DFT results

With GGA-PBE, we obtain for the (010) surface of B2NAs [Cm] (7.0 Å film) a conduction band minimum below the vacuum level of 4.36 eV.
With PET-MAD-S 1.6 (machine-learned potential), we obtain for In3PAsSb [Cm] a bulk modulus B of 54 GPa.
With rVV10, we obtain for a sheet of 1T-CrTe2 [P-3m1] (3 layers) an energy of cleavage of 0.62 J/m2.
Calculations on a neutral interstitial O atom in NaZnAs [P4/nmm] (24-atom simulation cell) with HSE06@PBE yield a calculated largest energy gap near the Fermi level of 1.211 eV and a calculated electronic gap between occupied and empty levels of 1.211 eV.
In experiments on bulk InP (F-43m), the band gap is 1.34 eV (298 K). Calculations on the (110) surface of zinc-blende InP [F-43m] (12.6 Å film) with HSE06@PBE yield a calculated lowest direct band-gap energy E_dir of 1.570 eV.
Calculations on the (1 1 0) surface of gallite (CuGaS2) (5.7 Å thick film) with GGA-PBE yield a conduction band minimum below the vacuum level of 4.47 eV.
Calculations on the (1 1 0) surface of K2NaCl3 [I4/mmm] (12.4 Å thick film) with GGA-PBE yield a VBM depth below vacuum of 6.24 eV.
With r²SCAN, we obtain for Cu2Sb-type MnAlGe [P4/nmm] (remark: doubtful: it includes the strain energy of another functional's geometry) an E_f of -0.19 eV per atom.
Calculations on a sheet of Ga2TeSe [R3m] (3 layers) with PBE+D3(BJ) yield an energy of cleavage of 0.34 J/m2.
Calculations on a neutral Se vacancy (next to 2 Ge and 1 Sn) in Sn2GeSe6 [C2/m] (27-atom cell) with PBE+D3(BJ) yield an average outward displacement of the defect's nearest neighbors of 0.270 angstrom and a maximum atomic displacement in the host lattice of 0.294 angstrom.
Calculations on a C atom occupying a N lattice site (site 3 of 4) in GeSi2N4 [P2_1/m] (1-in-16 replacement) with GGA-PBEsol yield a calculated largest energy gap near the Fermi level of 2.527 eV and a calculated electronic gap between occupied and empty levels of 0.523 eV.
With rVV10, we obtain for a sheet of NbSnS3Se [Cm] (2 layers) an energy of cleavage of 0.39 J/m2.
Calculations on InCu3O2 [R-3m] with GGA-PBEsol yield a bulk modulus B of 58 GPa.
Calculations on Hf substituting for Ta (site 2 of 2) in Ta2Nb4C3 [Cm] (1 in 6) with DFT-LDA yield a near-Fermi-level density of states (DOS, window half-width ≈ 0.4 eV) of 0.471 states/eV per atom.
With GGA-PBEsol, we obtain for the (0 1 0) surface of ScNbSiGe [Pmc2_1] (5.2 Å thick film) a near-Fermi-level density of states (DOS, window half-width ≈ 0.2 eV) of 0.926 states/eV per atom.
With GGA-PBE, we obtain for Zr3SiGe2N8 [C2] a hole effective mass (harmonic mean over directions) of 0.878 m₀.
With optB88-vdW, we obtain for an ultrathin sheet of NbSnS4 [P2/m] (2-layer stack) a near-Fermi-level density of states (DOS, window half-width ≈ 0.2 eV) of 0.412 states/eV per atom.
With GGA-PBEsol, we obtain for the (1 0 0) surface of CaMnZn2 [P4/nmm] (8.1 Å thick film) an average nearest-neighbor distance ⟨d_NN⟩ of 2.495 angstrom, a height difference between the highest and lowest nuclei in the film of 6.171 angstrom and a shortest interatomic contact of 2.275 angstrom.
Calculations on a thin (11-20)-oriented layer of PtCu (around 10 Å thick, {110} surface in the parent cubic setting, substitutional Ni on the outermost Cu sites) with AM05 yield a calculated energy gap of 0.00 eV.
Calculations on NaLiTaNbO6 [R3] with rSCAN (remark: doubtful: it includes the strain energy of another functional's geometry) yield a NaLiNb2O6–NaLiTa2O6 mixing energy (R3 endmembers as reference) of 2.185 meV atom⁻¹.
Experimentally, BeF2 (phase not stated) has a formation enthalpy of -1027 kJ/mol (298 K). With GGA-PBEsol, we obtain for BeF2 [P6_222] an E_f of -3.26 eV per atom.
Calculations on ThPt2 [Fd-3m] with DFT-LDA yield a near-Fermi-level density of states (DOS, window half-width ≈ 0.4 eV) of 0.780 states/eV per atom.
With PET-OMat-S (machine-learned potential), we obtain for Ni6CuIn2Au3 [Pmm2] an E_f of 0.03 eV per atom.
With HSE, we obtain for SnPS3 [Pc] a calculated largest energy gap near the Fermi level of 2.633 eV and a calculated electronic gap between occupied and empty levels of 2.633 eV.